Computed values

Within PBEsol, YScTa2O8 (P2) (-1.6% biaxial strain in the (001) plane) is found to have a theoretical bandgap energy of 4.14 eV.
MgSnSTe (P4/mmm) (at 1 GPa) was studied in PET-OMat-S (machine-learned potential), where its V/N equals 25.6 Å³ per atom.
tetragonal HgLiNaTe2 (P-4m2, tetragonal) was studied in PBEsol (remark: without LO-TO splitting), where its highest optical phonon frequency at Γ equals 272 cm⁻¹.
Within PBEsol, monoclinic Pt3IrGe4 (Pm, monoclinic) (on the lattice of IrPt3Si4) is found to have an average distance from each atom to its closest neighbor of 2.434 Å and an average distance from the Ge site to its 8 nearest neighbors of 2.595 Å.
tetragonal AlPO4 (I-4, tetragonal) was studied in r2SCAN, where its electron effective mass m* equals 0.56 mₑ.
Within r2SCAN, monoclinic Ta3HfC4 (C2/m, monoclinic) (-2% biaxial strain in the (100) plane) is found to have a near-Fermi-level density of states (DOS, window half-width ≈ 0.2 eV) of 0.262 states/eV per atom, an E_strained − E_unstrained of 19.49 meV per atom and an average in-plane normal stress (+ tensile, − compressive) of -13.94 GPa.
Within PBE, tetragonal RuTiCa2O6 (P4/mmm, tetragonal) is found to have a ρ_calc of 4.586 g/cc, an average distance from each atom to its closest neighbor of 2.092 Å, a unit-cell edge length a of 5.540 Å, a c lattice constant of 3.835 Å and an average distance from the Ca site to its 12 nearest neighbors of 2.751 Å.
orthorhombic SnTiS4 (Imma, orthorhombic) (+1.5% biaxial strain in the (100) plane, other dimensions held) was studied in PBE, where its E_strained − E_unstrained equals 2.522 meV per atom and its average in-plane normal stress (+ tensile, − compressive) equals 1.321 GPa.
rhombohedral Al2LuLaO6 (R32, rhombohedral) was studied in PBE, where its mh* (harmonic average over directions) equals 0.945 mₑ.
Within r2SCAN, RbCSeF3 (P21/c) is found to have a lowest zone-centre optic mode frequency (negative when imaginary) of 19.76 cm⁻¹.
Sn2Ge5Si5 (P3m1) (+1% uniaxial strain along [11-20]) was studied in GFN1-xTB (tight binding), where its E_strained − E_unstrained equals 0.570 meV per atom and its uniaxial stress σ (positive in tension) equals 0.690 GPa.
In3GaSe3S (P3m1) was studied in PET-OMat-S+D3(BJ) (machine-learned potential), where its V/N equals 27.4 Å³ per atom.